At the r2SCAN+rVV10 with HSE06 band edges level, orthorhombic SrBi$_2$Ta$_2$O$_9$ (100) with a L12-ordered CuAu$_3$ (100) overlayer (remark: this method failed a lab check: a barrier's change between two metals on one substrate) shows an n-type barrier height of 0.78 eV and a p-type barrier height of 2.96 eV.